Simulation summary

ZrTa2Si2 (space group P4/mbm)
functional: MACE-MPA-0 (machine-learned potential)
shear modulus (VRH average): 110.0 GPa
Hill-averaged Young's modulus: 269.4 GPa
stiffness matrix element C11: 291.9 GPa
stiffness matrix element C12: 68.53 GPa
stiffness matrix element C13: 116.3 GPa
stiffness matrix element C33: 287.1 GPa